compound & symmetry & case & functional & remark & result \\
\hline
ordered W0.25Mo0.75S0.5Te1.5 & Imm2, no. 44 & +1% (010) biaxial strain & r²SCAN+rVV10 & - & maximum first-shell bond length around molybdenum 2.745 Å; lattice strain Δd/d0 of the (010) planes -0.525 % \\
CuInF4 & P-43m & at 4 GPa & HSE06 & - & calculated lowest direct band-gap energy E_dir 0.649 eV \\
Ir5Ni2Si2Ge2 & P3m1, no. 156 & - & PBEsol & - & density of states within about 0.4 eV of the Fermi energy 0.712 states/eV per atom \\
Hf2ZrPd4Ge2Si2 & Immm, no. 71 & at the lattice parameters of Hf2ZrNi4Ge2Si2 & PBEsol & - & bulk modulus 306 GPa \\
UPd2Ge2 & I4/mmm, no. 139 & - & HSE06 & - & ΔEf -0.82 eV atom⁻¹ \\
C7H3ClN2O2 & P-1, no. 2 & +1.5% (001) biaxial strain & r²SCAN+rVV10 & - & average electron effective mass 9.22 m_0 \\
B2 VRu & Pm-3m, no. 221 & - & SCAN & - & density of states within about 0.2 eV of the Fermi energy 1.498 states/eV per atom; Fermi velocity averaged over the Fermi surface 3.278 10⁵ m/s \\
rhombohedral BiAlO3 & - & uniaxially strained by -1.2% along [11-20] & DSH & - & calculated energy band gap 4.84 eV \\
C2F6Hg2O6Se2 & P-1, no. 2 & 1.5 GPa & HSE06+D3 & - & calculated energy band gap 4.24 eV \\
SnV2O6 & C2/c & on the lattice of SnNb2O6 & r2SCAN & - & calculated lowest direct band-gap energy E_dir 1.078 eV \\
ordered Ge0.5Si3.5C & Imm2, no. 44 & under +1.5% shear between [010] and [001] & r2SCAN & - & density of states within about 0.2 eV of the Fermi energy 0.051 states/eV per atom; strain energy per atom 1.238 meV/atom; shear stress 1.676 GPa \\
ordered Cd0.25Hg0.25Zn0.5S & Fmm2, no. 42 & - & r2SCAN & - & average volume per atom 22.5 Å³ per atom \\
CoAgAl2 & Fm-3m, no. 225 & 7.5 GPa & PET-OMat-S (machine-learned potential) & - & average volume per atom 13.3 Å³ per atom \\
Hf2NbGa & Cmcm & - & HSE06 & - & ΔEf -0.27 eV atom⁻¹ \\
C7H5P & Pc & +1% uniaxial strain along [010], other dimensions held & rVV10 & doubtful & hole effective mass (harmonic mean over directions) 2.477 m_0 \\
Cs2CuBrCl6 & I4/mmm, no. 139 & - & HSE06 & - & calculated energy band gap 1.54 eV \\